Calculated properties

## B4 La1 O12 Y3 (R32)
r²SCAN shifted to the HSE06 gap results
refractive index at long wavelengths: 1.72
electronic permittivity: 2.95
refractive index at 589 nm: 1.73
birefringence at long wavelengths: 0.052
birefringence at 589 nm: 0.054
Abbe number: 64

## H4 K2 Mg1 (I4/mmm)
r²SCAN shifted to the HSE06 gap results
refractive index at long wavelengths: 1.70
electronic permittivity: 2.87
refractive index at 589 nm: 1.74
birefringence at long wavelengths: 0.002
birefringence at 589 nm: 0.001
Abbe number: 23

## Mo3 O12 Sr4 Ti1 (P2/m)
r²SCAN+U shifted to the HSE06 gap results
refractive index at long wavelengths: 2.69
electronic permittivity: 7.25
refractive index at 589 nm: 2.11
birefringence at long wavelengths: 0.320
birefringence at 589 nm: 1.388
onset of direct absorption at 1 per μm: 1.26 eV

## RbCa(NH2)3 (C2/c)
r²SCAN shifted to the HSE06 gap results
refractive index at long wavelengths: 1.63
electronic permittivity: 2.66
refractive index at 589 nm: 1.66
birefringence at long wavelengths: 0.050
birefringence at 589 nm: 0.068
Abbe number: 31

## C24H30N4NiO2 (P-1)
r²SCAN+rVV10 shifted to the HSE06 gap results
refractive index at long wavelengths: 1.77
electronic permittivity: 3.13
refractive index at 589 nm: 1.82
birefringence at long wavelengths: 0.202
birefringence at 589 nm: 0.234
Abbe number: 18

## Al1 Cl6 Na1 V1 (P-31c)
r²SCAN+U shifted to the HSE06 gap results
refractive index at long wavelengths: 1.75
electronic permittivity: 3.05
refractive index at 589 nm: 1.77
birefringence at long wavelengths: 0.036
birefringence at 589 nm: 0.040
Abbe number: 43

## Al1 O6 Ru1 Sr2 (Fm-3m)
r²SCAN shifted to the HSE06 gap results
refractive index at long wavelengths: 2.37
electronic permittivity: 5.63
refractive index at 589 nm: 2.67
onset of direct absorption at 1 per μm: 2.64 eV
theoretical onset above band gap: 0.78 eV
onset of direct absorption at 10 per μm: 2.76 eV

## Sr2Cu(SeO3)2Cl2 (P21/c)
r²SCAN shifted to the HSE06 gap results
refractive index at long wavelengths: 1.82
electronic permittivity: 3.30
refractive index at 589 nm: 1.85
birefringence at long wavelengths: 0.097
birefringence at 589 nm: 0.110
Abbe number: 39

## lithium barium phosphate (P31c)
r²SCAN shifted to the HSE06 gap results
refractive index at long wavelengths: 1.64
electronic permittivity: 2.67
refractive index at 589 nm: 1.65
birefringence at long wavelengths: 0.012
birefringence at 589 nm: 0.013
Abbe number: 70

## Cs2 K2 O6 Pu1 (C2/m)
r²SCAN shifted to the HSE06 gap results
refractive index at long wavelengths: 1.83
electronic permittivity: 3.36
refractive index at 589 nm: 1.90
birefringence at long wavelengths: 0.026
birefringence at 589 nm: 0.031
onset of direct absorption at 1 per μm: 3.80 eV

## Cu2 Li2 O6 Po1 (C2/m)
r²SCAN shifted to the HSE06 gap results
refractive index at long wavelengths: 2.15
electronic permittivity: 4.63
refractive index at 589 nm: 2.32
birefringence at long wavelengths: 0.386
birefringence at 589 nm: 0.507
onset of direct absorption at 1 per μm: 2.42 eV

## SrV2O6 (P-31m)
r²SCAN shifted to the HSE06 gap results
refractive index at long wavelengths: 2.36
electronic permittivity: 5.55
refractive index at 589 nm: 2.52
birefringence at long wavelengths: 0.219
birefringence at 589 nm: 0.296
Abbe number: 9.8

## B4 Bi4 O14 (P-1)
r²SCAN shifted to the HSE06 gap results
refractive index at long wavelengths: 1.88
electronic permittivity: 3.52
refractive index at 589 nm: 1.92
birefringence at long wavelengths: 0.075
birefringence at 589 nm: 0.089
Abbe number: 25

## Rb3CmO4 (P2/c)
r²SCAN shifted to the HSE06 gap results
refractive index at long wavelengths: 1.98
electronic permittivity: 3.94
refractive index at 589 nm: 1.98
birefringence at long wavelengths: 0.312
birefringence at 589 nm: 0.543
onset of direct absorption at 1 per μm: 1.77 eV

## K2SrNpBr8 (P2/m)
r²SCAN+rVV10 shifted to the HSE06 gap results
refractive index at long wavelengths: 1.75
electronic permittivity: 3.06
refractive index at 589 nm: 1.81
birefringence at long wavelengths: 0.044
birefringence at 589 nm: 0.039
onset of direct absorption at 1 per μm: 2.43 eV

## Ge1 S1 Sb1 (Pnna)
r²SCAN+rVV10 shifted to the HSE06 gap results
refractive index at long wavelengths: 3.03
electronic permittivity: 9.18
refractive index at 589 nm: 3.81
birefringence at long wavelengths: 0.080
birefringence at 589 nm: 0.137
onset of direct absorption at 1 per μm: 2.12 eV